First-principles data

Crystal & Symmetry & Case & Theory & Remark & Result \\
\hline
intermetallic Pt2Pd3 & C2/m & - & EAM (force field) & - & bulk modulus B0 263 GPa \\
germanium monoxide & P4/nmm & - & DFT (LDA) & - & C11 138.9 GPa; C12 144.5 GPa; C13 15.21 GPa; C33 65.92 GPa; C44 32.94 GPa \\
manganese oxide (Mn5O8) & C2/m & neutral O vacancy (VO) (site 2 of 3), 26-atom simulation cell & DFT-PBE & - & computed ε(lowest unoccupied) − ε(highest occupied) 0.000 eV \\
Li4H4SeSO10 & P1 & - & RPBE & doubtful: it includes the strain energy of another functional's geometry & ΔH_mix relative to Li2H2SeO5 (P21) and Li2H2SO5 (P21) 1.342 meV atom⁻¹ \\
rock-salt indium nitride & - & - & WC & - & near-Fermi-level density of states (DOS, window half-width ≈ 0.2 eV) 0.033 states/eV per atom \\
La2SO6 & C2/c & (0 0 1) slab, 4.0 Å thick & DFT-PBE & - & mean distance to the closest neighbouring atom 1.814 Å; geometric slab thickness excluding atomic radii 2.208 Å; minimum interatomic distance 1.487 Å \\
SrTiO3 & R3m & - & DFT-r2SCAN & - & maximum zone-centre phonon frequency ω_max of the modelled cell 843.1 cm^-1 \\
Zn5S4Se & Cm & (0 1 0) slab, 7.7 Å thick & DFT-PBEsol & - & mean distance to the closest neighbouring atom 2.281 Å; geometric slab thickness excluding atomic radii 6.339 Å; minimum interatomic distance 2.249 Å \\
silicon & - & neutral vacancy (VSi), 32-atom simulation cell & DFT-PBE & - & computed ε(lowest unoccupied) − ε(highest occupied) 0.000 eV \\
Bi4S3Te3 & P-1 & neutral S-on-Te antisite (STe) (3-fold site), 30-atom supercell, elemental reference states & MACE-MPA-0+D3(BJ) (machine-learned potential) & - & energy of formation -0.17 eV \\
Cd3Zn5S4Se4 & P1 & neutral Zn-on-Cd antisite (site 1 of 3), 32-atom cell & PBE0@PBE & - & computed largest gap near EF 2.959 eV; computed ε(lowest unoccupied) − ε(highest occupied) 2.959 eV \\
ferric oxide & R-3c & (10-11) slab, 5.8 Å thick & DFT-r2SCAN & doubtful: the average over energy may be far from the value at the Fermi level itself, and can even change the other way & near-Fermi-level density of states (DOS, window half-width ≈ 0.2 eV) 0.358 states/eV per atom \\
intermetallic CoCu & P-3m1 & (10-10) slab, 6.4 Å thick & DFT (LDA) & - & near-Fermi-level density of states (DOS, window half-width ≈ 0.2 eV) 0.810 states/eV per atom; spin polarization around the Fermi energy -59.84 %; largest single-site spin moment (m_max) 1.674 Bohr magnetons \\
YMnSi & P4/nmm & (100) surface, 9.7 Å film & DFT-PBE & - & near-Fermi-level density of states (DOS, window half-width ≈ 0.2 eV) 0.813 states/eV per atom; spin polarization around the Fermi energy -10.82 %; largest single-site spin moment (m_max) 2.521 Bohr magnetons \\
SnHfO3 & R-3 & sheet, 2 layers & rev-vdW-DF2 & - & EA 2.62 eV \\
intermetallic FeCoPtNi & Pmmm & - & DFT (LDA) & doubtful: it includes the strain energy of another functional's geometry & enthalpy of formation -0.09 eV/atom \\